Simulation summary

[r2SCAN+rVV10 with HSE06 band edges] P6₃/mmc Zr(101̄1) on P4̄m2 InGaSb₂(100) [zincblende (110)] (remark: this method failed a lab check: a barrier's change between two metals on one substrate): E_c − E_F at the interface = -0.09 eV, E_F − E_v at the interface = 0.21 eV